First-principles data

1. O_i near the SiO2/4H-SiC(11-20) interface, 3.5 Å into amorphous SiO2 from interface 1, bonded to 1 O + 1 Si at charge +1 and to 2 Si at charge -2: HSE06 (remark: one site in one model; one charge is only metastable; not converged with the cell's size; this method missed its lab check) defect level (+1/0) above EV of 4H-SiC -1.05 eV, +1/0 charge-transition level with respect to the 4H-SiC CBM, positive below it 4.19 eV, defect level (+1/0) above EV of a-SiO2 1.28 eV, energy from the +1/0 transition level up to the amorphous SiO2 CBM 6.19 eV